With optB86b-vdW, we obtain for intermetallic Nb2MoZn (110) (P4/mmm, tetragonal) (slab thickness = 6.9 Å) a near-Fermi-level density of states (DOS, window half-width ≈ 0.2 eV) of 1.021 states/eV per atom.
Calculations on intermetallic Pt2Ni3Sn4 (P3m1, trigonal) with r2SCAN meta-GGA yield a near-Fermi-level density of states (DOS, window half-width ≈ 0.2 eV) of 0.426 states/eV per atom.
With HSEsol, we obtain for Ti3Al (Pmmn) a near-Fermi-level density of states (DOS, window half-width ≈ 0.2 eV) of 0.479 states/eV per atom.
With mBEEF, we obtain for intermetallic Ti2FePt (110) (P4/mmm, tetragonal) (slab thickness = 10.1 Å) a near-Fermi-level density of states (DOS, window half-width ≈ 0.2 eV) of 0.895 states/eV per atom.
Calculations on intermetallic CaPtPdIn (F-43m, cubic) with DFT (PBEsol) yield a near-Fermi-level density of states (DOS, window half-width ≈ 0.2 eV) of 0.472 states/eV per atom, an average Fermi velocity of 7.265 10⁵ m/s, a Hill shear modulus of 20.72 GPa, an isotropic Young's modulus in the Voigt–Reuss–Hill (VRH) scheme of 58.43 GPa, an elastic stiffness c11 of 115.2 GPa and an elastic stiffness c12 of 104.6 GPa.
Calculations on a (101) film of intermetallic Nb2Cu (approx. thickness 8 Å, Ag instead of the outermost Cu) with r2SCAN meta-GGA yield a near-Fermi-level density of states (DOS, window half-width ≈ 0.2 eV) of 1.095 states/eV per atom.
Calculations on the (010) surface of Ti6WIr5 (Cmmm) (6.4 Å film) with r2SCAN+D3(BJ)-ATM+SOC yield a near-Fermi-level density of states (DOS, window half-width ≈ 0.2 eV) of 0.828 states/eV per atom.
With r2SCAN+SOC, we obtain for LaAg4Al2 (I4/mmm) a near-Fermi-level density of states (DOS, window half-width ≈ 0.2 eV) of 0.387 states/eV per atom.
Calculations on intermetallic ScZr2Zn6 (10-10) (P6/mmm, hexagonal) (slab thickness = 6.4 Å) with HSE06 hybrid DFT yield a near-Fermi-level density of states (DOS, window half-width ≈ 0.2 eV) of 0.689 states/eV per atom.
With HSE06 hybrid DFT, we obtain for intermetallic ScZrRuIr (110) (F-43m, cubic) (slab thickness = 4.5 Å) a near-Fermi-level density of states (DOS, window half-width ≈ 0.2 eV) of 0.380 states/eV per atom.
Calculations on a (100) film of ZrIrSi (zirconium iridium silicide) (approx. thickness 13 Å, Sn instead of the outermost Si) with DFT (PBEsol) yield a near-Fermi-level density of states (DOS, window half-width ≈ 0.2 eV) of 0.718 states/eV per atom.
Calculations on intermetallic AlCu (010) (P2_1/m, monoclinic) (slab thickness = 6.0 Å) with HSE12 yield a near-Fermi-level density of states (DOS, window half-width ≈ 0.2 eV) of 0.254 states/eV per atom.